Calculated properties

When orthorhombic Mg3SSeTe (Imm2) is calculated with r2SCAN meta-GGA, the volume is 27.3 Å³/atom.
When monoclinic K4InI3Br2 (C2/m) (+3% uniaxial deformation along [010]) is calculated with DFT (PBEsol), the lowest optical phonon at the zone centre (negative if imaginary) is 12.98 cm⁻¹, the mean electronic relative permittivity is 3.456 and the long-wavelength refractive index (mean over directions) is 1.859.